Calculated properties

We ran PBEsol on the (1 1 0) surface of Heusler Rh₂NiSn (6.5 Å thick film) and found that its DOS within ~0.2 eV of EF is 1.097 states/eV per atom, its spin polarization near the Fermi level is -49.09 % and its largest single-site spin moment (m_max) is 0.789 Bohr magnetons. We ran HSE06 on a slab model of the (101̄1) surface of Nb₆Ni₇ (t ≈ 8 Å, outermost Nb atoms replaced with Ta) and found that its DOS within ~0.2 eV of EF is 0.734 states/eV per atom. When the (0 0 1) surface of Au₃CuGa₂ [Pmmn] (10.8 Å thick film) is calculated with PBEsol, the DOS within ~0.2 eV of EF is 0.324 states/eV per atom. When a slab model of the (010) surface of Ni₃AsS (about 13 Å thick, orientation given in the ordered crystal's axes, with oxygen in place of the outermost sulfur) is calculated with PBEsol, the DOS within ~0.2 eV of EF is 0.845 states/eV per atom. We ran HSE06 on the (1 0 0) surface of BaMgAg₂In [I4̄m2] (4.5 Å thick film) (remark: doubtful) and found that its DOS within ~0.2 eV of EF is 0.347 states/eV per atom. We ran BEEF-vdW on Zr2PdSe6 [C2/m] and found that its DOS within ~0.2 eV of EF is 0.346 states/eV per atom. We ran r2SCAN+D3(BJ) on a 2D form of TiVSnS₆ [R3] (layer count 1) and found that its DOS within ~0.2 eV of EF is 0.320 states/eV per atom. We ran HISS on the (1 0 0) surface of TaPd₃ [Pmmn] (4.5 Å thick film) and found that its DOS within ~0.2 eV of EF is 0.424 states/eV per atom. We ran HSE06 on the (10-10) surface of LaNi2Ga [R-3m] (12.0 Å film) and found that its DOS within ~0.2 eV of EF is 0.530 states/eV per atom. When the (001) surface of Rh2Ni [Pmmn] (15.5 Å film) is calculated with PBEsol, the DOS within ~0.2 eV of EF is 1.781 states/eV per atom, the spin polarization near the Fermi level is -1.60 % and the largest single-site spin moment (m_max) is 0.532 Bohr magnetons. We ran rev-vdW-DF2 on the (112̄0) surface of CaCu₂Al [R3m] (6.3 Å thick film) and found that its DOS within ~0.2 eV of EF is 0.500 states/eV per atom. When a slab model of the (100) surface of Ti₂PtNi₂ (about 10 Å thick, orientation given in the ordered crystal's axes, with iron in place of the outermost nickel) is calculated with PBEsol, the DOS within ~0.2 eV of EF is 0.968 states/eV per atom, the spin polarization near the Fermi level is -25.87 % and the largest single-site spin moment (m_max) is 2.463 Bohr magnetons. When the (101̄0) surface of La₃IrNi₂Sn₃ [P6̄2m] (12.8 Å thick film) is calculated with r2SCAN+rVV10, the DOS within ~0.2 eV of EF is 0.475 states/eV per atom. When a slab model of the (101) surface of RhSn₂ (t ≈ 11 Å, outermost Sn atoms replaced with Pb) is calculated with r2SCAN, the DOS within ~0.2 eV of EF is 0.549 states/eV per atom. We ran r2SCAN+SOC on the (1 0 0) surface of ScPd₂Cu [I4/mmm] (8.0 Å thick film) (remark: doubtful) and found that its DOS within ~0.2 eV of EF is 0.477 states/eV per atom. We ran HSE06 on the (101̄0) surface of Ba₃MnSb₂O₆ [P3̄m1] (15.0 Å thick film) and found that its DOS within ~0.2 eV of EF is 0.107 states/eV per atom, its spin polarization near the Fermi level is 6.42 % and its largest single-site spin moment (m_max) is 4.199 Bohr magnetons.